Computed values

Si(110), with one H on each top Si atom, after adsorbing 2.4 HF per nm², removal of one surface atom as SiF3(g), 1.25 nm² cell by r2SCAN+rVV10 (remark: not checked against measurements; a rebuilt layer, which a real surface needn't reach; an upper bound) → lowest removal energy found among the sites, with any ligands supplied by the surface 3.08 eV
Cl adsorbed on clean Cu(100), coverage 1.0 nm⁻², removal of one surface atom as Cu(g), 1.01 nm² supercell by rev-vdW-DF2//r2SCAN+rVV10 (remark: not checked against measurements; an upper bound) → lowest removal energy found among the sites, with any ligands supplied by the surface 3.91 eV
hydroxylated monoclinic HfO₂(001) surface bearing 7.6 bridging OH/nm², after 5.7 OH/nm² were substituted by Cl, removal of one surface atom as HfCl4(g), 1.05 nm² supercell by rev-vdW-DF2//r2SCAN+rVV10 (remark: not checked against measurements; an upper bound) → lowest removal energy found among the sites, with any ligands supplied by the surface 3.42 eV
initially bare Si0.5Ge0.5(100), with buckled dimers (p(2×2)), after adsorbing 6.5 F per nm², removal of one surface atom as GeF4(g), 1.23 nm² cell by RPBE//r2SCAN+rVV10 (remark: not checked against measurements; a rebuilt layer, which a real surface needn't reach; an upper bound; one random arrangement of the alloy) → lowest removal energy found among the sites, with any ligands supplied by the surface 5.19 eV